DFT results

Within r2SCAN meta-GGA, La₅Si₄ (P6/mmm, No. 191) is found to have a shear modulus of 37 GPa and a Young's modulus of 94 GPa. Within r²SCAN+rVV10, Mg₂In₂Se₅ (R3m, No. 160) is found to have a shear modulus of 18 GPa and a Young's modulus of 46 GPa. Within r2SCAN meta-GGA, Ca2AcPBr4 (P3m1) is found to have a shear modulus of 9 GPa and a Young's modulus of 21 GPa. ordered Ta₀.₅Nb₀.₅ (Cmmm, No. 65) was studied in r2SCAN meta-GGA, where its shear modulus equals 54 GPa and its Young's modulus equals 149 GPa.